| compound | space group | system | method | remark | result |
|---|---|---|---|---|---|
| (100) SrNiGe$_2$ surface | Cmmm, orthorhombic | film 10.3 angstroms in thickness | HSEsol | doubtful: it includes the strain energy of another functional's geometry | surface energy 1.03 J/m² |
| Ni$_6$Pd$_2$Sn$_3$Sb | Pmm2, orthorhombic | - | r2SCAN | - | volume 16.1 Å³ per atom |
| (010) BaN$_3$Cl surface | P2$_1$/m, monoclinic | film 8.9 angstroms in thickness | HISS | doubtful: it includes the strain energy of another functional's geometry | surface energy 0.31 J/m² |
| (001) LiUN$_2$ surface | I4$_1$/amd, tetragonal | film 11.0 angstroms in thickness | PBEsol+SOC | - | net moment 0.20 μB per atom |
| (10-10) KBiS$_2$ surface | P-3m1, trigonal | film 10.5 angstroms in thickness | PBEsol | - | ionization potential 4.99 eV |
| Zr$_4$NbZn$_3$ | P4/mmm, tetragonal | - | r2SCAN | - | lattice constant a 3.394 Å; lattice constant c 13.16 Å |
| (001) HfW$_2$TiO$_8$ surface | Immm, orthorhombic | film 3.4 angstroms in thickness | r2SCAN | - | density of states within about 0.2 eV of the Fermi level 0.502 states/eV per atom |
| (11-20) ZrNbW$_2$N$_4$ surface | P-6m2, hexagonal | film 4.4 angstroms in thickness | PBEsol | - | surface energy 2.16 J/m² |